DFT results

formula	system	functional	remark	result
an O vacancy with added N near the interface of amorphous SiO2 on amorphous InGaZnO4	6.4 Å into the amorphous InGaZnO4 from interface 1	HISS	one site in one model; shallow levels aren't counted; the defect moves or rebonds away from this site; includes a wider rearrangement of the stack; a more oxidized form may be more stable	most stable defect charge state with the Fermi energy at the amorphous InGaZnO4 valence-band edge 5 e
substitutional zinc (Zn_Hf) near the interface in an amorphous HfO2-on-InGaZnO4 stack, both layers amorphous	1.3 Å from interface 2 in a-HfO2, coordinated by 6 O	hybrid DFT (HSE06)	one site in one model; shallow levels aren't counted; includes a wider rearrangement of the stack	most stable defect charge state with the Fermi energy at the amorphous InGaZnO4 valence-band edge 2 e; stable charge q with the Fermi energy at the amorphous InGaZnO4 conduction-band edge -2 e